DFT results

When an O atom (neighbours Zn at 1.88 Å (which has 4 O), Zn at 1.95 Å (4 O), Zn at 1.96 Å (4 O)) in amorphous oxide of In and Zn in the atomic ratio 1:3 (undefected host, quenched structure no. 5) is calculated with LAK ΔSCF on r2SCAN geometries (remark: not checked against measurements; a learned potential made the glass), the ΔE_B(O 1s) with respect to the pristine-film O average is -0.24 eV.
We ran r2SCAN ΔSCF on r2SCAN+rVV10 geometries on a C atom (bonded to 2 H and C, and to Si of the surface) of intact adsorbed C2H4 on β-Si3N4 (0001) surface without adsorbates (surface coverage 0.67 nm⁻²) (remark: not checked against measurements; the surface is metastable, as it has a lower form) and found that its C 1s core-level shift with respect to C bound to 2 H and another C in gaseous C2H4 is -1.46 eV, its initial-state contribution to the C 1s core-level shift relative to C bonded to 2 H and C in gas-phase C2H4 is 0.24 eV and its final-state contribution to the C 1s core-level shift relative to C bonded to 2 H and C in gas-phase C2H4 is -1.70 eV.
We ran rev-vdW-DF2 on SiH2I2* → SiH2I* + I* on Si-terminated IrSi(011) (b < a < c) with 8.9 Cl nm⁻² preadsorbed (surface cell area 1.57 nm²) (remark: not checked against measurements; it may split as it lands) and found that its reaction energy E_rxn, non-interacting separate adsorbates is -1.39 eV.
When O trapped at a vacancy of V in VC [Fm-3m] (O next to 5 V, host C displaced off the lattice sites) is calculated with RPBE on rescaled r2SCAN geometries (remark: not checked against measurements; run without spin, though r2SCAN would give the crystal moments; the lone vacancy reconstructs, with host C displaced off the lattice sites), the interstitial O–vacancy binding energy without zero-point correction (positive = attractive) is 3.15 eV and the vacancy trap binding energy for the oxygen interstitial (attraction positive, r2SCAN ZPVE included) is 3.14 eV.
We ran optB88-vdW//rev-vdW-DF2 on HCOOH adsorbed on Ir(111) precovered with 7.8 CO per nm² (1.03 nm² cell) (remark: the same calculation in rev-vdW-DF2 missed its lab check on clean surfaces) and found that its E_ads (negative if bound) is -0.56 eV and its adsorption energy relative to that on the clean surface (positive = destabilized) is 0.20 eV.
We ran r2SCAN+rVV10 on the band of the bend of OH bonded to La (one mode per cell) at the reacting site after the step La-O-H* + HfCl4 → La-O-HfCl3* + HCl (earlier: LaCp3 binds at O-H and loses Cp as CpH, then H2O replaces the grafted group's Cp with OH, releasing CpH (twice)) on Q³ α-cristobalite SiO2(101) surface (4.9 SiOH nm⁻²) (cell area 1.6 nm²) (remark: not checked against measurements; the product may have lower forms; less sure, as it couples to atoms that were held) and found that its IR intensity per cell with the field normal to the surface is 0.9 km/mol.
When the nearest metal to an H on metal at an O vacancy holding two H (charge 0) in amorphous In-Ga-Zn-O (In:Ga:Zn = 2:1:3) is calculated with r2SCAN ΔSCF (remark: not checked against measurements; a learned potential made the glass), the Zn 2p core-level shift (CLS) averaged over 6 Zn sites and referenced to the mean Zn binding energy in the defect-free film is 0.27 eV, the lowest Zn 2p binding energy shift among 6 Zn sites with respect to the Zn average in the defect-free film is -0.16 eV, the Zn 2p core-level binding energy shift relative to the Zn average in the defect-free film (maximum over 6 sites where the atom is Zn) is 1.02 eV and the 1σ spread of the Zn 2p core-level binding-energy shift over 6 sites where that atom is Zn is 0.48 eV.
When a single Ti adatom on Nb(100) is calculated with RPBE (remark: the same calculation in r2SCAN+rVV10 missed its lab check on metal adatoms; functionals disagree on its spin), the adatom adsorption energy, E_ads = E(slab+atom) − E(slab) − E(atom) is -4.512 eV.
When a Pd-for-Ti substitution (PdTi) in rutile (titanium(IV) oxide) (charge +2, spin 1, about Cs symmetry, nucleus: O with 3 Ti at 1.91 to 2.10 Å, 2.7 Å from the atom with the most spin) is calculated with PBEsol on HSE06 geometries (remark: a lower, rearranged state exists), the ¹⁷O A_iso is -4.71 MHz, the ¹⁷O dipolar hyperfine coupling T (A∥ = a_iso + 2T) is 3.27 MHz, the ¹⁷O quadrupolar coupling constant C_Q is -1.51 MHz and the atomic spin population (Voronoi partitioning) is 0.079 electrons.
We ran r2SCAN+rVV10//rev-vdW-DF2 on the reaction Al(CH3)3* → Al(CH3)2* + CH3* on Al/Ni-terminated NiAl(110) precovered with 3.0 (EtCp) per nm² (surface cell area 1.64 nm²) (remark: the same calculation in rev-vdW-DF2 missed its lab check on clean surfaces' barriers; it may split as it lands; the saddle has no imaginary mode on a rigid slab; the layer rearranges into a higher form than its reference, and a lower one may exist) and found that its transition-state energy relative to the adsorbed reactant is 1.19 eV.
We ran PBEsol on amorphous Rh65Ti35 (melt-quenched) (remark: one sample is partly crystalline; a learned potential made the glass) and found that its minimum Ti–Ti interatomic distance is 2.76 angstrom, its closest Ti···Rh contact is 2.31 angstrom and its minimum Rh–Rh interatomic distance is 2.43 angstrom.
When the removal of one surface atom as GaBr3(g) on initially bare (10-10)-oriented GaN after a surface uptake of 6.1 × 10¹⁴ HBr/cm² (0.99 nm² surface cell) is calculated with RPBE//r2SCAN+rVV10 (remark: not checked against measurements; an upper bound), the removal energy at the easiest site found, with any ligands taken from the surface is 2.35 eV.
We ran LAK on r2SCAN geometries on InAlP2:C (P-4m2, [C] = 6.8×10²⁰ cm⁻³, 6.25% of In sites) (ordered alloy host, neutral dopants in a periodic supercell, lattice fixed at undoped r2SCAN values, C_s site, without spin-orbit coupling) (remark: not checked against measurements; another form is close in energy, and other methods may prefer it) and found that its calculated mean energy of the minority-spin C p level in the gap above the valence band edge is 1.65 eV, its calculated bottom of the minority-spin C p level in the gap above the valence band edge is 1.60 eV, its calculated top of the minority-spin C p impurity band in the band gap, measured from the valence band maximum is 1.69 eV, its occupancy of the minority-spin in-gap C p level is 0.0 % and its fraction of the minority-spin C p in-gap state localized on C is 37 %.
We ran r2SCAN+rVV10 on perovskite SrTiO3 with 4 Ba for Sr and 4 Hf for Ti in 8 formula units (one quasi-random cell, stress-free, space group Cc) (remark: not checked against measurements) and found that its fractional contribution of oxygen to the valence band edge is 0.97, its Ti contribution to the conduction band minimum is 0.82, its O contribution to the conduction band minimum is 0.08 and its Hf contribution to the conduction band minimum is 0.07.
We ran r2SCAN ΔSCF on r2SCAN+rVV10 geometries on a C atom (bonded to 3 F and C; one of 2 alike) of intact adsorbed hexafluoroacetylacetone (enol) on OH-terminated amorphous Al2O3 (7.2 OH nm⁻²) (surface coverage 0.90 nm⁻²) (remark: not checked against measurements; one small patch, and a learned potential made the glass; the surface is metastable, as it has a lower form; less sure, as electrons probably drifted into a level that the hole pulls down) and found that its ΔBE(C 1s) relative to the C bonded to 3 F and C in gaseous hfacH, average of 2 such atoms is -0.98 eV and its final-state (screening) part of the C 1s shift (relative to C bonded to 3 F and C in gaseous Hhfac, a mean over 2 such atoms) is -0.78 eV.
We ran PBEsol on platinum atoms randomly occupying copper lattice sites in copper dialuminide [I4/mcm] (2.9 defects per 100 lattice sites, i.e. 9% of the Cu sublattice) and found that its shortest Pt–Pt distance is 2.66 angstrom, its d_min(Pt–Cu) is 2.45 angstrom, its d_min(Pt–Al) is 2.55 angstrom, its shortest Cu–Cu distance is 2.31 angstrom, its d_min(Cu–Al) is 2.52 angstrom and its shortest Al–Al distance is 2.68 angstrom.
When the etch step Br2(g) → Br (on 1 O) + Br (on 1 Ti) (Br2 breaking its Br-Br bond) on bare tetragonal SrTiO3(001), TiO2-ended (1.21 nm² cell) is calculated with transition-state theory on r2SCAN+rVV10 (remark: not checked against measurements; a lower path may exist), the log10 r (r in s⁻¹ per free site) from the gas phase at 1 Torr, 600 °C is 4.2, the log10 of the rate constant (s⁻¹) from the adsorbed state at 25 °C is 7.3, the log10 of the rate constant (s⁻¹) from the adsorbed state at 250 °C is 9.4 and the log10 of the rate constant (s⁻¹) from the adsorbed state at 600 °C is 10.5.
We ran r2SCAN on an extra O atom in amorphous Pd80Si20 (in one cell, at the most stable site, with nearby atoms Si 1.66, Pd 2.23, Pd 2.27, Pd 2.44 Å away, without zero-point energy) (remark: not checked against measurements; a learned potential made the glass) and found that its dissolution energy per atom from gaseous triplet O2 at the most stable site is -0.91 eV.
When the reaction H2O → OH* + H* (dissociative adsorption) on clean Cu(111) (0.88 nm² surface cell) is calculated with transition-state theory on r2SCAN+rVV10 (remark: this method missed its lab check on barriers), the log10 r (r in s⁻¹ per free site), from the gas phase at 1 Torr and 100 °C is -5.2, the log10 r (r in s⁻¹ per free site), from the gas phase at 1 Torr and 200 °C is -3.5, the log10 r (r in s⁻¹ per free site), from the gas phase at 1 Torr and 300 °C is -2.3, the log10 r (r in s⁻¹ per free site), from the gas phase at 1 Torr and 400 °C is -1.4, the log10 of the rate constant in s⁻¹ from the adsorbed state at 100 °C is -0.9 and the log10 of the rate constant in s⁻¹ from the adsorbed state at 200 °C is 1.9.
When an O atom (neighbours Ga at 1.87 Å (which has 4 O), Ga at 1.91 Å (4 O), Ga at 2.01 Å (4 O); 2.73 Å from the defect) at an O vacancy with one H 2.6 Å away (charge 0; as H on metal; the missing O was bonded to 1 Ga and 3 Zn; the metals nearest to the vacant site are Ga at 2.0 Å, Zn at 2.3 Å, Zn at 2.6 Å, Zn at 2.8 Å and Zn at 3.3 Å) in amorphous InGaZnO4 of low density (5.53 g/cm³) is calculated with HSE06 on r2SCAN geometries (remark: a learned potential made the glass; the structure isn't a minimum in HSE06; it may ionize in a larger cell; this form is never the stable one in HSE06), the integrated s spin density within the atom's PAW sphere is 0.010 electrons and the p spin population ρ_p inside the atom's PAW sphere is 0.030 electrons.
When lateral Cl diffusion within the coincidence-lattice interface of Rh(111) on N-terminated TiN(111) (surface cell ratio 16:13, misorientation 13.9°, ε1 = -0.4% and ε2 = -0.4% in TiN) is calculated with r2SCAN (remark: this method missed its lab check; an idealized interface), the ΔE_sub of Cl relative to the most stable Cl state there is 0.06 eV and the excess energy of the Cl_Rh–V_Rh defect complex over the most favorable Cl state there is 0.00 eV.
We ran RPBE//rev-vdW-DF2 on the reaction Ru(Me-amd)2(CO)2* → Ru(Me-amd)(CO)2* + Me-amd* on Ru(10-15) precovered with 5.9 CH3 per nm² (1.69 nm² cell, Me-amd: N,N'-dimethylacetamidinate) (remark: the layer rearranges into a higher form than its reference, and a lower one may exist; the search may have missed a lower arrangement of the layer; the top lies below the separated reactants or products) and found that its transition-state energy referenced to the vapour-phase reactant is 3.31 eV and its transition-state destabilisation relative to the clean surface, both energies referenced to the gas (positive = less stable) is 5.15 eV.
When Zr on an interstitial site at the Shockley partial with a 90° angle between Burgers vector and dislocation line in elemental silicon [Fd-3m] (Burgers vector 1/6⟨112⟩, line along ⟨110⟩, glide plane (111), core structure: glide set, with the single-period reconstruction, one defect per 15.4 Å of line) is calculated with HSE06 on r2SCAN geometries (remark: the same calculation in r2SCAN missed its lab check; the clean core has a lower form, which was corrected for), the binding energy to the dislocation in charge state +1 (positive = attractive) is 1.25 eV and the binding energy to the dislocation in charge state 0 (positive = attractive) is 1.62 eV.
We ran HSE06-D3(BJ)//r2SCAN+rVV10 on the etch step *InF4 + HCl(g) → *InF4-Cl + H (on 1 F) (HCl splitting its H-Cl bond) on fluorinated cubic bixbyite In2O3(111) with F density 10.1 nm⁻² (1.78 nm² surface cell) (remark: not checked against measurements; the surface has many forms, and lower ones may exist) and found that its energy of adsorption before reaction (negative = favourable) is -0.39 eV.